First-principles data

| Formula | Case | Functional | Remark | Result |
|---|---|---|---|---|
| a-SiO2 with a surface OH coverage of 4.1 per nm² | reaction O-H* + AlMe2(OiPr) → O-AlMe(OiPr)* + CH4 (AlMe2(OiPr) = isopropoxodimethylaluminium) at a full inhibitor layer of acetic acid (bound by AcOH + OH* → C2H3O2* + H2O; 3.4 per nm²), less one molecule per cell,, 1.45 nm² of surface per supercell | ωB97M-V//r2SCAN+rVV10 | not checked against measurements; one patch of a glass that a learned potential made; the slab has a lower form | TS energy relative to separated reactants -0.47 eV; reaction barrier from the adsorbed state 0.96 eV; transition-state energy difference between the inhibited and uninhibited surfaces (inhibited − uninhibited, each at its best site) 0.47 eV; final-state energy with products adsorbed, relative to reactants at infinite separation -2.34 eV; overall reaction energy, separated reactants to separated products -2.64 eV |
| Si27C18O45H54 model of organosilicate glass (SiCOH) with a methyl-to-silicon ratio of 2:3 | reaction Si-CH3 + H2O → Si-OH + CH4 of one molecule with one Si-CH3 bond, site-averaged over 3 representative bonds | PBE0-D3(BJ) on r2SCAN+rVV10 geometries | barely checked against measurements; the glass is a bond-switching model; probably about 0.2 eV too low, to judge by coupled cluster on molecules | saddle-point energy (isolated molecule + pristine glass taken as zero) 1.88 eV; activation barrier ΔE‡ referenced to the molecule's most stable precursor state at the bond 2.24 eV |
| clean (100) surface of TiN | reaction RuO4 → RuO3* + O* at a full inhibitor layer of 1,3-dimethylimidazol-2-ylidene (bound by IMe → C5H7N2* + ½ H2; 3.4 per nm²), 1.78 nm² of surface per supercell | optB88-vdW//r2SCAN+rVV10 | not checked against measurements; from a constrained structure, not a true saddle; its electronic state is in doubt; other bonds change too | TS energy relative to separated reactants -4.97 eV; transition-state energy difference between the inhibited and uninhibited surfaces (inhibited − uninhibited, each at its best site) 1.10 eV |
| a-HfO2 with a surface OH coverage of 6.7 per nm² | reaction Hf(NEtMe)4 → HfC12H32N4(H)* (in which the surface's O-H bond parts, with what it took from the surface in brackets; Hf(NEtMe)4 = tetrakis(ethylmethylamido)hafnium) at a full inhibitor layer of (dimethylamino)trimethylsilane (bound by SiMe3(NMe2) + H* → SiC3H9* + C2H7N; 2.5 per nm²), less one molecule per cell,, 1.19 nm² of surface per supercell | optB88-vdW//r2SCAN+rVV10 | not checked against measurements; one patch of a glass that a learned potential made | TS energy relative to separated reactants -0.78 eV; transition-state energy difference between the inhibited and uninhibited surfaces (inhibited − uninhibited, each at its best site) 0.95 eV |
| hydroxylated (-111) surface of monoclinic ZrO2, with 4.5 bridging OH groups per nm² | reaction O-H* + HfCl4 → O-HfCl3* + HCl at a full inhibitor layer of butanethiol (bound by BuSH + OH* → C4H9S* + H2O; 3.0 per nm²), less one molecule per cell,, 1.33 nm² of surface per supercell | optB88-vdW//r2SCAN+rVV10 | not checked against measurements; from a constrained structure, not a true saddle; the products lie above the transition state | TS energy relative to separated reactants -1.77 eV; transition-state energy difference between the inhibited and uninhibited surfaces (inhibited − uninhibited, each at its best site) 0.34 eV |
| bare Mo(110) | reaction [C2H5S]* + Mo(CO)6 → [C2H5S]Mo(CO)5* + CO at a full inhibitor layer of ethanethiol (bound by EtSH → C2H5S* + ½ H2; 5.9 per nm²), less one molecule per cell,, 1.54 nm² cell | optB88-vdW//r2SCAN+rVV10 | not checked against measurements; from a constrained structure, not a true saddle | TS energy relative to separated reactants 0.85 eV; reaction barrier from the adsorbed state 1.12 eV |
| a-Al2O3 with a surface OH coverage of 7.2 per nm² | reaction O-H* + HfCl4 → O-HfCl3* + HCl at a full inhibitor layer of (dimethylamino)trimethylsilane (bound by SiMe3(NMe2) + H* → SiC3H9* + C2H7N; 2.7 per nm²), less one molecule per cell,, 1.11 nm² of surface per supercell | rev-vdW-DF2//r2SCAN+rVV10 | not checked against measurements; one patch of a glass that a learned potential made; the slab has a lower form | TS energy relative to separated reactants -0.67 eV; reaction barrier from the adsorbed state 0.91 eV; transition-state energy difference between the inhibited and uninhibited surfaces (inhibited − uninhibited, each at its best site) 0.65 eV; final-state energy with products adsorbed, relative to reactants at infinite separation -0.66 eV; overall reaction energy, separated reactants to separated products -0.75 eV |
| clean (110) facet of W | reaction [C3H8N]* + HfCl4 → Cl* + [C3H8N]HfCl3* at a full inhibitor layer of trimethylamine (bound by NMe3 → C3H8N* + ½ H2; 3.4 per nm²), 1.48 nm² of surface per supercell | optB88-vdW//r2SCAN+rVV10 | not checked against measurements; includes a rearrangement of the surface; the top may be a constrained point on the way into the layer | TS energy relative to separated reactants -0.13 eV; reaction barrier from the adsorbed state 0.43 eV |
| a-Si3N4 with 4.3 NH2/nm² and 4.3 NH/nm² | reaction N-H* + SiH(NMe2)3 → N-Si(NMe2)3* + H2 (SiH(NMe2)3 = tris(dimethylamino)silane), 1.16 nm² of surface per supercell | r2SCAN+rVV10 | this method missed its lab check on barriers; its edge-sharing tetrahedra may be unusually reactive; one patch of a glass that a learned potential made; the slab has a lower form | TS energy relative to separated reactants 1.04 eV |
| clean (0001) facet of Ru | reaction C4H7O* + H2O → butanal + OH* at a full inhibitor layer of butanal (bound by butanal → C4H7O* + ½ H2; 3.8 per nm²), 1.57 nm² of surface per supercell | rev-vdW-DF2//r2SCAN+rVV10 | r2SCAN+rVV10 missed its lab check on layers' densities and losses | TS energy relative to separated reactants 0.17 eV; final-state energy with products adsorbed, relative to reactants at infinite separation -0.02 eV; overall reaction energy, separated reactants to separated products 0.55 eV; gaseous product desorption energy 0.57 eV |
| organosilicate glass (SiCOH) with one methyl group to three Si (modelled as Si30C10O55H30) | reaction Si-CH3 + HCl → Si-Cl + CH4 of one molecule with one Si-CH3 bond, lowest found in a search over such bonds | PBE0-D3(BJ) on r2SCAN+rVV10 geometries | barely checked against measurements; the glass is a bond-switching model; probably about 0.2 eV too low, to judge by coupled cluster on molecules | saddle-point energy (isolated molecule + pristine glass taken as zero) 1.59 eV |
| Na2Si2O5 in non-crystalline form | reaction Si-O + H2O → Si-OH + H-O of one molecule with one Si-O bond, one site chosen for a low-lying TS, bond length 1.57 Å, attacked Si neighbors: 4 O, leaving O neighbors: 1 Si + 3 Na, angles to the bond: 119°, 119°, 120° | rev-vdW-DF2 on r2SCAN+rVV10 geometries | barely checked against measurements; a learned potential made the glass; other bonds change too; probably about 0.2 eV too low, to judge by coupled cluster on molecules; the search is unsure in glasses with a metal; the attacked bond doesn't fully break | saddle-point energy (isolated molecule + pristine glass taken as zero) 0.16 eV |
| Cu2O(100) with 5.6 bridging OH per nm² (a model of copper's native oxide) | reaction [C2H5O]* + Ru(tmm)(CO)3 → [C2H5O]Ru(tmm)(CO)2* + CO (Ru(tmm)(CO)3 = tricarbonyl(trimethylenemethane)ruthenium) at a full inhibitor layer of ethanol (bound by EtOH + OH* → C2H5O* + H2O; 5.6 per nm²), less one molecule per cell,, 1.43 nm² cell | optB88-vdW//r2SCAN+rVV10 | not checked against measurements; a higher saddle may lie on the way; a surface atom is drawn up, over an unknown barrier; an unconfirmed saddle | TS energy relative to separated reactants 2.17 eV; reaction barrier from the adsorbed state 2.96 eV |
| clean (111) facet of Pt | reaction Mo(C6H6)2 → C12H11Mo* + H* (by C-H scission), 1.07 nm² of surface per supercell | RPBE//r2SCAN+rVV10 | r2SCAN+rVV10 missed its lab check on barriers; crowded by its periodic images; its electronic state is in doubt | TS energy relative to separated reactants 1.39 eV |
| W native oxide, modeled as a-WO3 with 4.1 OH/nm² | reaction [C2H3O2]* + Hf(NMe2)4 → NMe2* + [C2H3O2]Hf(NMe2)3 (Hf(NMe2)4 = tetrakis(dimethylamido)hafnium) at a full inhibitor layer of acetic acid (bound by AcOH + OH* → C2H3O2* + H2O; 3.4 per nm²), 1.46 nm² of surface per supercell | r2SCAN+rVV10 | not checked against measurements; from a constrained structure, not a true saddle; may be too low, as electrons probably enter the slab's coarsely sampled conduction band; one patch of a glass that a learned potential made | TS energy relative to separated reactants -0.02 eV; reaction barrier from the adsorbed state 1.67 eV |
| GeO2 in non-crystalline form | reaction Ge-O + H2 → Ge-H + H-O of one molecule with one Ge-O bond, single site chosen for a low-energy TS and product: bond length 1.77 Å, Ge under attack bound to 4 O, departing O bound to 2 Ge with a bond angle of 114° | PBE0-D3(BJ) on r2SCAN+rVV10 geometries | barely checked against measurements; a learned potential made the glass; probably about 0.2 eV too low, to judge by coupled cluster on molecules; reducing the cations instead may be far more favourable | saddle-point energy (isolated molecule + pristine glass taken as zero) 1.44 eV; activation barrier ΔE‡ referenced to the molecule's most stable precursor state at the bond 1.26 eV |
| Cl-terminated Si(001)-(2×1) | reaction SiH2(g) + Cl* → SiH2Cl* (insertion in a surface bond) at a surface Ge atom next to Si, slab model with a 2.36 nm² lateral cell | HSE06-D3(BJ)//r2SCAN+rVV10 | not checked against measurements; a higher saddle may lie on the way; a lower path may exist; a structure isn't fully relaxed | transition state energy with respect to the isolated reactants -0.86 eV |
| amorphous SiBCN (hydrogen content 8 at.%, cell composition Si28B24N54C8H10) | reaction Si-C + H2 → Si-H + H-C of one molecule with one Si-C bond, at one 1.77 Å bond picked for a low transition state and for a low product, with the attacked Si bonded to 2 N and 1 C, and the leaving C to 1 B and 2 Si at angles of 110° and 117° to the bond | rev-vdW-DF2 on r2SCAN+rVV10 geometries | barely checked against measurements; the glass is a bond-switching model; other bonds change too; this glass's gap and easiest reactions may be those of defects; probably about 0.2 eV too low, to judge by coupled cluster on molecules; the attacked bond doesn't fully break | saddle-point energy (isolated molecule + pristine glass taken as zero) 0.87 eV; activation barrier ΔE‡ referenced to the molecule's most stable precursor state at the bond 1.01 eV |
| H/Si(100)-(2×1) at one H per dimer atom | reaction Si-H* + MoOCl4 → Si-(MoOCl4·H)*, 1.18 nm² of surface per supercell | HSE06-D3(BJ)//r2SCAN+rVV10 | r2SCAN+rVV10 missed its lab check on barriers | TS energy relative to separated reactants -0.25 eV |
| amorphous silicon oxycarbide with 9% C and no H (modelled as Si42C10O64) | reaction Si-C + H2 → Si-H + H-C of one molecule with one Si-C bond, mean over 3 typical bonds | r2SCAN on r2SCAN+rVV10 geometries | barely checked against measurements; the glass is a bond-switching model; probably about 0.2 eV too low, to judge by coupled cluster on molecules | saddle-point energy (isolated molecule + pristine glass taken as zero) 3.17 eV; activation barrier ΔE‡ referenced to the molecule's most stable precursor state at the bond 2.55 eV |
| hydrogenated amorphous SiCN with 21 atomic percent hydrogen (simulated as Si46N32C26H28) | reaction Si-N + NH3 → Si-NH2 + H-N of one molecule with one Si-N bond, site-averaged over 3 representative bonds | r2SCAN on r2SCAN+rVV10 geometries | barely checked against measurements; the glass is a bond-switching model; this glass's gap and easiest reactions may be those of defects; probably about 0.2 eV too low, to judge by coupled cluster on molecules; many such bonds gave no path; at some sites the attacked bond doesn't fully break; at some sites the search may have missed a lower form; at some sites a higher saddle may lie on the way | saddle-point energy (isolated molecule + pristine glass taken as zero) 2.86 eV |
| a-SiO_x with x = 1.5 (simulation cell: Si44O66) | reaction Si-O + H2O → Si-OH + H-O of one molecule with one Si-O bond, site-averaged over 3 representative bonds | rev-vdW-DF2 on r2SCAN+rVV10 geometries | barely checked against measurements; the glass is a bond-switching model; probably about 0.2 eV too low, to judge by coupled cluster on molecules; at some sites the attacked bond doesn't fully break; at some sites a higher saddle may lie on the way | saddle-point energy (isolated molecule + pristine glass taken as zero) 1.36 eV; activation barrier ΔE‡ referenced to the molecule's most stable precursor state at the bond 1.64 eV |
| borosilicate glass (Si30B8O72 model, Si:B = 15:4) | reaction B-O + HF → B-F + H-O of one molecule with one B-O bond, at a representative 1.36 Å B–O bond, attacked B coordinated by 3 O, leaving O by 1 B and 1 Si, B–O–Si angle 145° | PBE0-D3(BJ) on r2SCAN+rVV10 geometries | barely checked against measurements; the glass is a bond-switching model; probably about 0.2 eV too low, to judge by coupled cluster on molecules; the attacked bond doesn't fully break | saddle-point energy (isolated molecule + pristine glass taken as zero) 0.76 eV; activation barrier ΔE‡ referenced to the molecule's most stable precursor state at the bond 1.14 eV |
| hydrogenated amorphous SiCN with 39 atomic percent hydrogen (simulated as Si36N22C28H54) | reaction Si-C + H2O → Si-OH + H-C of one molecule with one Si-C bond, one representative site, d(Si–C) = 1.89 Å, attacked Si bound to 3 N + 1 C, leaving C to 2 H + 2 Si, ∠Si–C–X = 107°, 110°, 115° | PBE0-D3(BJ) on r2SCAN+rVV10 geometries | barely checked against measurements; the glass is a bond-switching model; probably about 0.2 eV too low, to judge by coupled cluster on molecules | saddle-point energy (isolated molecule + pristine glass taken as zero) 2.50 eV; activation barrier ΔE‡ referenced to the molecule's most stable precursor state at the bond 2.91 eV |
| clean (111) facet of Cu | reaction Hf(NMe2)4 → C8H23HfN4* + H* (by C-H scission; Hf(NMe2)4 = tetrakis(dimethylamido)hafnium) at a full inhibitor layer of pyridine (bound by pyridine → C5H4N* + ½ H2; 4.7 per nm²), less one molecule per cell,, 1.48 nm² of surface per supercell | optB88-vdW//r2SCAN+rVV10 | not checked against measurements; from a constrained structure, not a true saddle | TS energy relative to separated reactants 0.32 eV; reaction barrier from the adsorbed state 1.49 eV |
| a-Ta2O5 with a surface OH coverage of 4.7 per nm² | reaction O-H* + HfCl4 → O-HfCl3* + HCl at a full inhibitor layer of acetylacetone (enol) (bound by Hacac + OH* → C5H7O2* + H2O; 3.1 per nm²), 1.27 nm² of surface per supercell | ωB97M-V//r2SCAN+rVV10 | not checked against measurements; one patch of a glass that a learned potential made; the slab has a lower form | TS energy relative to separated reactants -1.14 eV; reaction barrier from the adsorbed state 0.87 eV; transition-state energy difference between the inhibited and uninhibited surfaces (inhibited − uninhibited, each at its best site) 0.23 eV; final-state energy with products adsorbed, relative to reactants at infinite separation -1.94 eV; overall reaction energy, separated reactants to separated products -1.59 eV |